Computed values

crystal	space group	case	method	remark	surface energy γ [J/m2]
rhombohedral ordered Ga1.5Al0.5NP	R3m, rhombohedral	(11-20) surface, 5.3 Å film	HSE06	doubtful: it includes the strain energy of another functional's geometry	0.8
monoclinic Ga2AlAs3	C2, monoclinic	(100) surface, 18.0 Å film	r²SCAN	-	0.8